DFT results

formula  space group  functional  states at the Fermi level [per eV per atom]
Ta3Mn8Zn  #156  r2SCAN  0.67
La2PdGe2  #12  r2SCAN  0.39
Zr2Se3  #15  r2SCAN  0.45
CsEuHgTe3  #63  r2SCAN+rVV10  0.58
Pd8AuSb2  Cm  r2SCAN  0.45
Y3Cu2  #127  r2SCAN  0.96
Ta3W  #71  r2SCAN  0.86
Rh7Zn  #225  r2SCAN  1.02
Pt6ZnIn  #123  r2SCAN  0.80
Li7FeN4  P21/m  r2SCAN  0.17
KEuAg2Te4  #99  r2SCAN+rVV10  0.58
TlSr4Al2O9  #139  r2SCAN  0.23